DFT results

We ran r²SCAN on SrHfGe2O6 (F-43m, No. 216) (remark: doubtful) and found that its electron effective mass m* is 0.39 m0.
We ran HSE06+BSE on ordered Si0.5Ge0.5S2 (I-4, No. 82) ((100) in-plane biaxial strain of -1%) and found that its binding energy of the first direct exciton is 0.519 eV, its E_opt (first bright exciton) is 3.369 eV and its BSE refractive index at 589 nm is 2.505.
When Hf3GaC (Pm-3m) is calculated with PET-OMat-S (machine-learned potential) (remark: without LO-TO splitting), the top zone-centre optical mode is 614 cm-1.
When Y9ZnGa2 (Cmmm) is calculated with WC, the DOS within ~0.4 eV of EF is 1.173 states/eV per atom.
When Ba3WN3 (Cmcm) is calculated with r²SCAN, the theoretical density is 6.702 g/cc, the average distance from each atom to its closest neighbor is 2.264 angstrom, the length of lattice vector a is 9.264 angstrom, the lattice constant b is 11.46 angstrom, the c-axis length is 5.955 angstrom and the ⟨dNN⟩ (W site, 3-fold coordination) is 1.880 angstrom.
When Ni2CuTe6 (C2/m, No. 12) is calculated with r2SCAN+D3(BJ), the atomic volume is 22.6 Å³ per atom.
When Nb2MoReSe8 (P3m1) (-1% biaxial strain in the (0001) plane) is calculated with r2SCAN+rVV10, the calculated band gap is 0.00 eV.
We ran HSE12s on Ti2MoAl (P4/mmm) and found that its calculated band gap is 0.00 eV.
When MgLa3S (Pmmm) is calculated with GGA-PBEsol, the formation enthalpy is -0.76 eV atom⁻¹.
When CuSbSn (R-3m, No. 166) is calculated with HSE, the calculated band gap is 0.00 eV.
When Ti3Pt12Cu (P4/mmm, No. 123) (keeping the Mn3Pt12Cu lattice) is calculated with r2SCAN+rVV10, the calculated band gap is 0.00 eV.
We ran WC on V11Co (Immm, No. 71) and found that its calculated band gap is 0.00 eV.
When SrCo2Al9 (P6/mmm, No. 191) is calculated with PET-OMat-S (machine-learned potential), the atomic volume is 17.7 Å³ per atom.
We ran SCAN on Nb3W2Mo4 (P-3m1, No. 164) (remark: doubtful: it includes the strain energy of another functional's geometry) and found that its formation enthalpy is -0.11 eV atom⁻¹.
When ReW3Se7Te (P3m1) is calculated with r2SCAN+D3(BJ), the theoretical density is 9.386 g/cc, the average distance from each atom to its closest neighbor is 2.540 angstrom, the length of lattice vector a is 3.305 angstrom, the c-axis length is 26.52 angstrom and the ⟨dNN⟩ (Re site, 6-fold coordination) is 2.614 angstrom.
When YIr2GeP (I4mm) is calculated with MACE-MPA-0 (machine-learned potential), the lowest zone-center optical phonon frequency (negative if imaginary) is 82.57 cm-1.
When ScSbSe3 (P21/m, No. 11) is calculated with DD-r2SCANH, the calculated band gap is 1.27 eV.
We ran PET-OMat-S (machine-learned potential) on WNi8 (I4/mmm, No. 139) (under uniaxial strain of +2.4% in the [100] direction) and found that its elastic strain energy is 4.699 meV per atom and its uniaxial stress (tension positive) is 5.330 GPa.
We ran r2SCAN+D3(BJ) on C10H8N6 (P21) (at 1.5 GPa) (remark: doubtful) and found that its electron effective mass m* is 5.70 m0.
We ran GGA-PBEsol on HfTi2N3 (P21/m, No. 11) and found that its Debye temperature ΘD from the average sound velocity is 698.1 K.
When SrPbZrVO6 (F-43m, No. 216) is calculated with vdW-DF-C09, the magnetization M is 0.10 μB/atom.
When SbSeBr (P63mc, No. 186) is calculated with MACE-MPA-0+D3(BJ) (machine-learned potential), the Hill shear modulus is 9.83 GPa, the Young's modulus (Voigt–Reuss–Hill average) is 25.36 GPa, the C11 is 44.97 GPa, the C12 is 25.05 GPa, the C13 is 8.96 GPa and the C33 is 23.04 GPa.
When Ba6MoWO12 (R-3) (+2% biaxial strain in the (10-10) plane, other dimensions held) is calculated with GGA-PBEsol, the calculated Eg (direct) is 2.599 eV.
We ran MS-PBEl on ordered V3Al0.5Ga0.5 (P-4m2, No. 115) and found that its magnetization M is 0.31 μB/atom.